{"formula": "α-cristobalite SiO₂(101) surface with 4.9 single silanol groups/nm²", "case": "reaction O-SiHCl2* + N2O → O-SiCl2(OH)* + N2 (oxidant's insertion; following O-H* + SiHCl3 → O-SiHCl2* + HCl; the grafted Si is bonded to one O of the surface), periodic cell with a 1.63 nm² cross section", "xc": "HSE06-D3(BJ)//r²SCAN+rVV10", "lowest unoccupied orbital energy of the slab on the vacuum scale after the step, once any gaseous product has left [eV]": -1.16}